Relaxed structures from a DFT study of Mn on Si's site at the Frank partial of interstitial type in Si (Fd-3m)

They can include metastable forms and reference structures, such as a clean host or a free molecule. Learned potentials proposed many of the starting structures, and made any amorphous part.

The defect in the dipole's cell (MnSi623, charge +1, net moment 4.6 μB), relaxed in r2SCAN:
624
Lattice="20.0514 -20.3168 -0.0005 20.2121 20.3168 -0.0013 0 0 15.3992" pbc="T T T"
Si 25.354 -12.398 0.018
Si 25.37 -10.055 0.049
Si 18.649 -9.759 0.019
Si 14.12 -9.16 0.008
Si 20.899 -9.01 0.035
Si 14.142 -6.768 0.044
Si 27.834 2.897 0.03
Si 25.564 6.802 0.032
Si 18.801 9.017 0.034
Si 25.58 9.193 -0.001
Si 21.048 9.771 0.013
Si 14.333 12.39 0.022
Si 27.656 -9.535 0.086
Si 27.657 -7.157 0.093
Si 20.93 -6.658 0.068
Si 29.932 -6.622 0.079
Si 23.209 -5.969 0.083
Si 16.378 -5.896 0.064
Si 29.938 -4.253 0.124
Si 23.265 -3.591 0.113
Si 16.396 -3.516 0.111
Si 25.551 -2.878 0.133
Si 11.807 -2.811 0.119
Si 18.677 -2.736 0.115
Si 21.05 2.751 0.111
Si 23.327 3.535 0.099
Si 16.46 3.599 0.128
Si 23.334 5.916 0.054
Si 16.5 5.974 0.09
Si 9.776 6.554 0.123
Si 18.779 6.666 0.068
Si 12.045 7.129 0.108
Si 12.039 9.51 0.088
Si 14.324 10.045 0.053
Si 18.734 -0.365 0.179
Si 25.454 -0.447 0.158
Si 21.015 0.378 0.172
Si 14.172 2.89 0.158
Si 9.759 4.156 0.172
Si 14.185 0.47 0.272
Si 27.615 0.453 0.281
Si 11.921 -0.296 0.424
Si 8.293 -1.337 1.475
Si 6.005 -1.133 1.603
Si 31.192 1.294 1.617
Si 5.947 1.129 1.665
Si 33.517 1.122 1.713
Si 3.835 1.958 1.75
Si 22.07 18.351 1.743
Si 19.725 -19.147 1.769
Si 6.384 -4.76 1.844
Si 8.504 -3.631 1.842
Si 35.752 -1.943 1.801
Si 33.609 -1.136 1.77
Si 37.787 1.977 1.758
Si 31.135 3.64 1.849
Si 22.124 16.01 1.84
Si 19.92 19.158 1.77
Si 24.112 -16.059 1.877
Si 17.55 -15.996 1.854
Si 19.747 -15.202 1.867
Si 26.439 -13.252 1.943
Si 13.067 -13.21 1.879
Si 19.75 -12.87 1.904
Si 15.255 -12.234 1.897
Si 21.987 -12.142 1.921
Si 15.274 -9.873 1.93
Si 10.812 -9.563 1.896
Si 17.504 -9.016 1.947
Si 10.861 -7.185 1.891
Si 33.32 -4.746 1.907
Si 35.611 -4.254 1.881
Mn 29.128 -0.586 1.888
Si 6.359 4.739 1.901
Si 33.275 4.772 1.852
Si 28.84 7.231 1.891
Si 22.197 9.034 1.94
Si 28.888 9.609 1.893
Si 24.422 9.898 1.921
Si 17.704 12.149 1.92
Si 24.43 12.255 1.887
Si 19.937 12.882 1.898
Si 13.247 13.243 1.948
Si 26.613 13.231 1.868
Si 19.93 15.214 1.861
Si 28.739 -10.448 2.017
Si 22.015 -9.806 1.956
Si 24.291 -9.179 1.975
Si 30.996 -7.514 2.02
Si 24.327 -6.814 1.999
Si 17.529 -6.653 1.984
Si 26.608 -6.19 2.013
Si 12.985 -6.027 1.971
Si 19.794 -5.877 1.997
Si 26.722 -3.783 2.02
Si 12.976 -3.591 2.034
Si 19.836 -3.513 2.034
Si 29.025 -3.144 2.017
Si 22.131 -2.783 2.043
Si 15.24 -2.735 2.043
Si 24.498 2.753 2.027
Si 19.896 3.528 2.032
Si 26.752 3.628 2.012
Si 19.922 5.892 1.995
Si 26.724 6.064 1.962
Si 13.111 6.199 2.038
Si 22.183 6.671 1.975
Si 15.392 6.819 2.012
Si 8.695 7.488 2.033
Si 15.411 9.182 1.98
Si 17.686 9.813 1.956
Si 10.958 10.426 2.017
Si 22.179 -0.407 2.106
Si 17.589 0.421 2.11
Si 24.467 0.352 2.132
Si 17.607 2.796 2.055
Si 10.793 3.152 2.132
Si 13.075 3.793 2.074
Si 15.319 -0.341 2.168
Si 10.878 0.715 2.425
Si 8.822 -0.068 3.338
Si 5.022 -1.921 3.55
Si 7.147 1.596 3.584
Si 34.616 1.939 3.593
Si 20.742 -18.341 3.696
Si 32.409 -1.592 3.713
Si 2.865 -1.155 3.658
Si 36.814 -1.145 3.693
Si 30.72 0.15 3.66
Si 2.83 1.158 3.675
Si 36.776 1.17 3.669
Si 18.904 18.352 3.696
Si 20.823 -15.999 3.787
Si 23.042 -15.261 3.805
Si 16.453 -15.227 3.781
Si 16.427 -12.903 3.818
Si 23.075 -12.947 3.843
Si 18.642 -12.094 3.832
Si 11.961 -10.215 3.823
Si 9.711 -6.532 3.806
Si 5.178 -4.21 3.759
Si 9.731 -4.143 3.79
Si 32.239 -3.903 3.842
Si 7.44 3.882 3.823
Si 29.985 4.223 3.812
Si 34.491 4.234 3.768
Si 29.995 6.601 3.813
Si 32.13 7.741 3.81
Si 25.582 9.193 3.848
Si 27.742 10.262 3.819
Si 21.05 12.112 3.826
Si 27.787 12.626 3.798
Si 23.261 12.926 3.808
Si 16.612 12.951 3.842
Si 23.221 15.247 3.77
Si 16.636 15.265 3.804
Si 18.852 16.009 3.782
Si 25.356 -12.393 3.868
Si 25.374 -10.049 3.898
Si 18.656 -9.752 3.868
Si 27.659 -9.524 3.937
Si 14.124 -9.155 3.858
Si 20.907 -9.001 3.884
Si 27.657 -7.141 3.94
Si 14.144 -6.764 3.893
Si 20.945 -6.647 3.916
Si 23.23 -5.958 3.927
Si 16.381 -5.894 3.912
Si 25.62 -2.891 3.949
Si 23.336 3.534 3.941
Si 23.337 5.916 3.902
Si 16.5 5.975 3.939
Si 18.779 6.666 3.917
Si 25.566 6.802 3.882
Si 18.801 9.017 3.883
Si 12.038 9.512 3.941
Si 21.048 9.771 3.862
Si 14.323 10.045 3.903
Si 14.334 12.389 3.872
Si 29.923 -6.573 3.961
Si 29.926 -4.183 3.956
Si 23.304 -3.577 3.952
Si 16.399 -3.514 3.959
Si 11.806 -2.811 3.968
Si 18.681 -2.735 3.962
Si 25.782 -0.474 3.995
Si 18.74 -0.365 4.024
Si 21.024 0.378 4.012
Si 21.057 2.751 3.957
Si 14.171 2.89 4.008
Si 27.956 2.893 3.963
Si 16.46 3.599 3.977
Si 9.757 4.157 4.023
Si 9.775 6.555 3.974
Si 12.043 7.131 3.959
Si 14.184 0.47 4.12
Si 28.192 0.404 4.206
Si 11.919 -0.296 4.274
Si 8.29 -1.336 5.325
Si 6.001 -1.133 5.452
Si 5.942 1.129 5.515
Si 33.734 1.147 5.537
Si 31.474 1.446 5.485
Si 19.725 -19.144 5.618
Si 35.826 -1.956 5.619
Si 33.715 -1.118 5.573
Si 3.83 1.958 5.601
Si 37.787 1.981 5.607
Si 22.068 18.354 5.592
Si 19.917 19.16 5.617
Si 24.111 -16.059 5.727
Si 17.55 -15.993 5.701
Si 19.747 -15.201 5.715
Si 13.092 -13.18 5.734
Si 15.274 -12.215 5.749
Si 10.813 -9.562 5.748
Si 10.861 -7.184 5.741
Si 6.383 -4.76 5.693
Si 35.624 -4.258 5.731
Si 8.503 -3.631 5.692
Si 31.203 3.732 5.728
Si 33.326 4.816 5.714
Si 28.841 7.236 5.748
Si 28.889 9.612 5.746
Si 24.43 12.255 5.736
Si 19.937 12.883 5.747
Si 26.613 13.232 5.718
Si 19.93 15.214 5.709
Si 22.123 16.013 5.688
Si 26.439 -13.251 5.792
Si 19.752 -12.869 5.753
Si 21.988 -12.141 5.771
Si 15.283 -9.86 5.78
Si 22.015 -9.804 5.806
Si 24.292 -9.178 5.825
Si 17.512 -9.007 5.796
Si 17.536 -6.646 5.832
Si 12.986 -6.027 5.821
Si 19.802 -5.872 5.843
Si 33.33 -4.745 5.763
Si 6.358 4.74 5.752
Si 19.923 5.892 5.843
Si 26.724 6.072 5.813
Si 22.184 6.671 5.822
Si 22.198 9.033 5.789
Si 15.411 9.182 5.829
Si 17.686 9.814 5.805
Si 24.423 9.898 5.77
Si 17.704 12.15 5.769
Si 13.252 13.245 5.798
Si 28.74 -10.444 5.867
Si 31 -7.506 5.871
Si 24.322 -6.812 5.853
Si 26.605 -6.199 5.872
Si 26.657 -3.789 5.898
Si 12.977 -3.592 5.882
Si 19.848 -3.507 5.876
Si 28.934 -3.146 5.94
Si 22.148 -2.78 5.878
Si 15.24 -2.735 5.89
Si 22.233 -0.405 5.904
Si 24.553 0.35 5.911
Si 17.608 2.796 5.901
Si 24.508 2.753 5.862
Si 19.897 3.528 5.877
Si 26.748 3.639 5.868
Si 13.073 3.793 5.923
Si 13.11 6.199 5.887
Si 15.391 6.819 5.861
Si 8.694 7.492 5.883
Si 10.959 10.432 5.869
Si 15.319 -0.342 6.015
Si 17.59 0.42 5.953
Si 10.792 3.151 5.982
Si 28.871 -0.692 6.297
Si 10.874 0.715 6.274
Si 8.817 -0.067 7.188
Si 30.886 0.088 7.276
Si 5.02 -1.92 7.4
Si 7.141 1.596 7.435
Si 32.548 -1.584 7.507
Si 2.862 -1.155 7.509
Si 36.823 -1.145 7.545
Si 2.824 1.159 7.527
Si 36.817 1.17 7.542
Si 34.674 1.95 7.481
Si 18.911 18.351 7.55
Si 20.735 -18.341 7.552
Si 20.821 -15.998 7.637
Si 16.47 -15.22 7.637
Si 5.178 -4.209 7.608
Si 9.73 -4.142 7.64
Si 34.515 4.243 7.633
Si 27.786 12.628 7.649
Si 23.221 15.25 7.618
Si 18.857 16.008 7.633
Si 23.041 -15.262 7.655
Si 16.435 -12.898 7.671
Si 23.075 -12.947 7.693
Si 25.357 -12.392 7.717
Si 18.647 -12.093 7.683
Si 11.96 -10.219 7.675
Si 25.375 -10.047 7.749
Si 18.655 -9.752 7.719
Si 14.123 -9.156 7.708
Si 20.904 -9.004 7.734
Si 14.144 -6.765 7.742
Si 9.711 -6.532 7.656
Si 32.254 -3.877 7.682
Si 7.439 3.881 7.673
Si 29.962 4.2 7.666
Si 23.337 5.912 7.747
Si 29.986 6.586 7.668
Si 25.564 6.804 7.732
Si 32.126 7.734 7.661
Si 18.8 9.018 7.73
Si 25.58 9.195 7.699
Si 21.047 9.773 7.709
Si 27.74 10.264 7.671
Si 21.05 12.114 7.674
Si 14.336 12.389 7.722
Si 23.26 12.93 7.655
Si 16.615 12.95 7.694
Si 16.642 15.265 7.658
Si 27.662 -9.522 7.788
Si 27.66 -7.139 7.797
Si 20.934 -6.653 7.767
Si 29.925 -6.561 7.808
Si 23.214 -5.966 7.781
Si 16.381 -5.893 7.761
Si 29.941 -4.16 7.845
Si 23.267 -3.589 7.812
Si 16.401 -3.514 7.805
Si 25.554 -2.882 7.829
Si 11.806 -2.812 7.817
Si 18.685 -2.735 7.804
Si 21.049 0.377 7.831
Si 21.057 2.75 7.8
Si 27.902 2.847 7.807
Si 23.335 3.527 7.783
Si 16.458 3.599 7.822
Si 16.499 5.974 7.787
Si 9.775 6.555 7.823
Si 18.777 6.666 7.763
Si 12.043 7.131 7.809
Si 12.039 9.513 7.79
Si 14.324 10.045 7.753
Si 25.554 -0.457 7.932
Si 18.755 -0.364 7.854
Si 14.171 2.888 7.854
Si 9.756 4.157 7.872
Si 14.181 0.469 7.965
Si 11.918 -0.297 8.121
Si 27.801 0.322 8.117
Si 8.286 -1.336 9.175
Si 5.996 -1.133 9.305
Si 31.386 1.362 9.254
Si 33.737 -1.11 9.433
Si 5.937 1.129 9.368
Si 33.669 1.152 9.37
Si 22.069 18.352 9.446
Si 19.732 -19.146 9.484
Si 6.382 -4.757 9.544
Si 8.503 -3.63 9.542
Si 35.84 -1.952 9.479
Si 3.823 1.956 9.456
Si 37.798 1.98 9.484
Si 22.126 16.011 9.54
Si 19.919 19.16 9.474
Si 24.109 -16.06 9.577
Si 17.556 -15.993 9.558
Si 19.751 -15.202 9.569
Si 26.439 -13.252 9.642
Si 13.083 -13.197 9.583
Si 19.752 -12.87 9.605
Si 15.266 -12.225 9.599
Si 21.987 -12.143 9.622
Si 15.278 -9.868 9.631
Si 10.812 -9.564 9.598
Si 17.507 -9.014 9.647
Si 10.861 -7.185 9.591
Si 33.329 -4.741 9.606
Si 35.624 -4.254 9.58
Si 31.189 3.667 9.56
Si 6.357 4.739 9.601
Si 33.307 4.793 9.562
Si 28.836 7.231 9.599
Si 22.194 9.035 9.635
Si 28.887 9.609 9.597
Si 24.416 9.907 9.614
Si 17.707 12.148 9.619
Si 24.426 12.262 9.584
Si 19.94 12.882 9.598
Si 13.254 13.248 9.645
Si 26.611 13.234 9.568
Si 19.934 15.214 9.561
Si 28.74 -10.445 9.717
Si 22.012 -9.807 9.657
Si 24.288 -9.182 9.676
Si 31 -7.498 9.721
Si 24.313 -6.818 9.704
Si 17.527 -6.652 9.683
Si 26.594 -6.203 9.724
Si 12.986 -6.027 9.67
Si 19.79 -5.879 9.695
Si 12.977 -3.592 9.731
Si 19.827 -3.515 9.73
Si 22.115 -2.786 9.738
Si 15.241 -2.736 9.738
Si 17.604 2.795 9.746
Si 24.473 2.755 9.723
Si 19.89 3.527 9.72
Si 26.728 3.625 9.715
Si 19.919 5.891 9.689
Si 26.717 6.065 9.661
Si 13.112 6.194 9.734
Si 22.179 6.672 9.666
Si 15.393 6.816 9.71
Si 8.694 7.491 9.733
Si 15.414 9.179 9.678
Si 17.688 9.812 9.655
Si 10.958 10.436 9.715
Si 26.63 -3.794 9.751
Si 28.908 -3.154 9.806
Si 22.139 -0.409 9.787
Si 17.59 0.419 9.787
Si 24.401 0.357 9.82
Si 10.793 3.15 9.83
Si 13.076 3.79 9.771
Si 15.32 -0.342 9.855
Si 28.821 -0.713 10.099
Si 10.879 0.713 10.123
Si 8.823 -0.068 11.036
Si 30.837 0.071 11.102
Si 5.016 -1.92 11.254
Si 32.517 -1.59 11.338
Si 7.147 1.595 11.282
Si 34.608 1.934 11.332
Si 20.732 -18.344 11.418
Si 2.856 -1.156 11.367
Si 36.824 -1.145 11.407
Si 2.822 1.157 11.387
Si 36.769 1.169 11.395
Si 18.912 18.353 11.408
Si 20.822 -16.001 11.491
Si 23.041 -15.263 11.506
Si 16.458 -15.229 11.488
Si 16.427 -12.906 11.521
Si 23.074 -12.949 11.544
Si 18.64 -12.099 11.533
Si 11.959 -10.225 11.524
Si 9.711 -6.531 11.505
Si 5.177 -4.209 11.46
Si 9.731 -4.141 11.489
Si 32.247 -3.885 11.527
Si 7.44 3.881 11.521
Si 29.958 4.173 11.499
Si 34.5 4.231 11.482
Si 29.989 6.567 11.511
Si 32.122 7.727 11.508
Si 25.573 9.207 11.54
Si 27.738 10.267 11.518
Si 21.05 12.112 11.526
Si 27.786 12.63 11.497
Si 16.617 12.949 11.542
Si 23.26 12.927 11.509
Si 23.221 15.249 11.472
Si 16.644 15.264 11.505
Si 18.857 16.009 11.482
Si 25.356 -12.394 11.568
Si 25.372 -10.05 11.599
Si 18.65 -9.757 11.569
Si 27.659 -9.526 11.637
Si 14.12 -9.161 11.558
Si 20.899 -9.01 11.584
Si 27.655 -7.143 11.647
Si 14.141 -6.769 11.593
Si 20.927 -6.658 11.618
Si 23.206 -5.972 11.632
Si 16.376 -5.897 11.612
Si 27.885 2.839 11.65
Si 23.304 3.543 11.633
Si 23.324 5.923 11.596
Si 16.501 5.973 11.638
Si 18.78 6.664 11.615
Si 25.548 6.822 11.567
Si 18.801 9.016 11.582
Si 12.042 9.504 11.631
Si 21.048 9.77 11.561
Si 14.326 10.041 11.6
Si 14.34 12.385 11.566
Si 29.921 -6.566 11.658
Si 29.93 -4.163 11.704
Si 23.249 -3.596 11.663
Si 16.392 -3.518 11.658
Si 25.533 -2.889 11.682
Si 11.809 -2.811 11.667
Si 18.671 -2.739 11.66
Si 18.708 -0.366 11.712
Si 20.973 0.38 11.694
Si 21.033 2.752 11.651
Si 14.173 2.888 11.705
Si 16.462 3.597 11.674
Si 9.757 4.155 11.721
Si 9.776 6.553 11.672
Si 12.045 7.125 11.653
Si 25.512 -0.464 11.775
Si 14.191 0.469 11.816
Si 27.77 0.304 11.929
Si 11.925 -0.297 11.97
Si 8.292 -1.336 13.023
Si 31.301 1.324 13.127
Si 6.004 -1.133 13.153
Si 5.949 1.129 13.216
Si 33.6 1.137 13.233
Si 19.7 -19.147 13.339
Si 35.812 -1.951 13.328
Si 33.698 -1.124 13.28
Si 3.838 1.957 13.302
Si 37.754 1.973 13.34
Si 22.059 18.353 13.304
Si 19.904 19.158 13.337
Si 24.112 -16.059 13.427
Si 17.546 -15.999 13.409
Si 19.743 -15.206 13.419
Si 13.075 -13.207 13.431
Si 15.259 -12.231 13.448
Si 10.81 -9.564 13.445
Si 10.86 -7.186 13.44
Si 6.383 -4.759 13.394
Si 33.334 -4.752 13.446
Si 35.624 -4.257 13.425
Si 8.505 -3.631 13.391
Si 31.17 3.646 13.408
Si 33.293 4.78 13.411
Si 28.835 7.23 13.437
Si 28.887 9.607 13.441
Si 24.429 12.255 13.437
Si 19.937 12.883 13.449
Si 26.612 13.232 13.418
Si 19.929 15.215 13.413
Si 22.122 16.012 13.392
Si 26.439 -13.253 13.492
Si 19.746 -12.874 13.455
Si 21.983 -12.147 13.471
Si 15.274 -9.873 13.48
Si 22.008 -9.811 13.507
Si 24.284 -9.187 13.526
Si 17.503 -9.017 13.497
Si 17.524 -6.656 13.533
Si 12.985 -6.028 13.521
Si 19.787 -5.882 13.546
Si 26.689 3.675 13.523
Si 6.359 4.738 13.451
Si 19.921 5.891 13.545
Si 26.701 6.092 13.487
Si 22.181 6.671 13.525
Si 22.196 9.034 13.49
Si 15.412 9.181 13.529
Si 17.687 9.813 13.506
Si 24.421 9.898 13.47
Si 17.704 12.15 13.471
Si 13.256 13.238 13.488
Si 28.74 -10.451 13.565
Si 31.007 -7.533 13.552
Si 24.308 -6.824 13.554
Si 26.589 -6.213 13.574
Si 26.618 -3.804 13.598
Si 12.976 -3.592 13.583
Si 19.822 -3.519 13.582
Si 22.109 -2.788 13.592
Si 15.239 -2.736 13.592
Si 22.097 -0.41 13.62
Si 24.337 0.363 13.638
Si 17.605 2.796 13.604
Si 24.451 2.762 13.559
Si 19.892 3.528 13.582
Si 13.076 3.791 13.622
Si 13.112 6.197 13.585
Si 15.393 6.818 13.561
Si 8.695 7.487 13.582
Si 10.962 10.413 13.555
Si 28.895 -3.171 13.666
Si 15.318 -0.342 13.718
Si 17.587 0.42 13.659
Si 10.794 3.15 13.68
Si 28.727 -0.716 13.947
Si 10.882 0.714 13.973
Si 8.826 -0.069 14.886
Si 30.764 -0.017 14.993
Si 5.025 -1.921 15.1
Si 7.151 1.595 15.133
Si 32.491 -1.626 15.195
Si 2.868 -1.156 15.21
Si 2.831 1.157 15.226
Si 34.539 1.917 15.203
Si 20.743 -18.342 15.25
Si 20.822 -16 15.338
Si 16.449 -15.236 15.337
Si 5.178 -4.211 15.309
Si 9.731 -4.142 15.339
Si 36.776 -1.15 15.271
Si 36.718 1.165 15.257
Si 29.935 4.183 15.333
Si 34.487 4.22 15.331
Si 27.786 12.626 15.347
Si 23.221 15.247 15.321
Si 18.85 16.01 15.335
Si 18.876 18.355 15.267
Si 23.041 -15.263 15.355
Si 16.421 -12.911 15.37
Si 23.073 -12.95 15.393
Si 18.636 -12.101 15.383
Si 11.958 -10.222 15.372
Si 9.711 -6.532 15.355
Si 32.241 -3.923 15.364
Si 7.442 3.882 15.372
Si 29.984 6.575 15.356
Si 32.118 7.73 15.354
Si 27.74 10.262 15.367
Si 21.05 12.112 15.376
Si 23.261 12.926 15.358
Si 16.611 12.952 15.394
Si 16.635 15.268 15.358
